bare tungsten(110), tricarbonyl(cycloheptatriene)molybdenum adsorbed on a full inhibitor layer of ethanol (bound by EtOH → C2H5O* + ½ H2; 6.7 per nm²), less one molecule per cell,, cell footprint 1.48 nm², gas pressure set to 10 Pa; transition-state theory on r2SCAN+rVV10 (remark: not checked against measurements; it binds more strongly between the inhibitors; rates may be too high at low temperature; the reference layer relaxed to a lower form; with estimated vibrations); log10 of the equilibrium fractional coverage by the intact molecule, ignoring reactions (250 °C) -9.7